Calculated properties

AsFBr2 [Cm, #8] by rev-vdW-DF2 (remark: doubtful) => conduction-band effective mass 0.70 m0
AgCd2GaS4 [Pm, #6] by HSE => conduction-band effective mass 0.17 m0
CsRb2AsO4 [I-42m, #121] by revTPSS => conduction-band effective mass 0.42 m0
Pb3CdSSe3 [Imm2, #44], uniaxial strain ε = +1% along [100] by mTASK => conduction-band effective mass 0.36 m0
Tl2HfBr5I [I4mm] by TASK => conduction-band effective mass 1.27 m0
Lu2ScAlO6 [C2/m, #12], uniaxial strain ε = -3% along [010] by N12 => conduction-band effective mass 0.67 m0
SrTa2O6 [C2/m, #12], under biaxial strain of +1.5% in the (100) plane by BEEF-vdW => conduction-band effective mass 1.23 m0
double perovskite LiLa2NbO6, uniaxial strain ε = +0.5% along [001] by r²SCAN => conduction-band effective mass 2.14 m0
Cs2InF5 [P4/mmm, #123] by r²SCAN => conduction-band effective mass 0.61 m0
InAlPSb [Pmc2_1, #26] by MS2 (remark: doubtful) => conduction-band effective mass 0.28 m0
MgZnSeTe [R3m, #160] by WC => conduction-band effective mass 0.10 m0
C4H12F4O2Se2Pb2 [P-1, #2], external pressure of 4.5 GPa by rVV10 (remark: doubtful) => conduction-band effective mass 1.01 m0
β-CuCNS [R3m, #160], +1.6% strain along the [11-20] axis, no transverse cell relaxation by HSE => conduction-band effective mass 0.51 m0
KAg2PCl6 [R3, #146], under biaxial strain of +3% in the (0001) plane by vdW-DF2 => conduction-band effective mass 0.82 m0
NiTa2Cl12 [P-1, #2], uniaxial strain ε = -2.4% along [100] by HSE (remark: doubtful) => conduction-band effective mass 2.76 m0
MgLa2SiO6 [R-3, #148], under biaxial strain of -1.2% in the (0001) plane by HSE => conduction-band effective mass 0.62 m0
YGe2TaO8 [I-4m2], +4.5% uniaxial strain along [001], other dimensions held by GGA-PBEsol (remark: doubtful) => conduction-band effective mass 0.44 m0
MgLa2ZrO6 [R-3, #148] by WC => conduction-band effective mass 1.89 m0
C3ClN [P21/m], at 3 GPa by r2SCAN+D3(BJ) => conduction-band effective mass 0.90 m0
Cd3BeS2Te2 [Pm, #6], +1.5% biaxial strain parallel to (001), zero out-of-plane strain by GGA-PBEsol => conduction-band effective mass 0.11 m0
YSc2GaN4 [P1, #1], P1-type order, 54% pairs of dissimilar atoms by GGA-PBEsol (remark: doubtful: it relaxed to a cell whose proportions differ from the given one's by over 8%) => conduction-band effective mass 0.31 m0
BaSrTi2O6 [R3m, #160] by DFT-LDA => conduction-band effective mass 0.75 m0
TeAsCl [P3m1, #156] by DFT-LDA => conduction-band effective mass 0.18 m0
CaHgAs [C2/m] by HISS => conduction-band effective mass 0.18 m0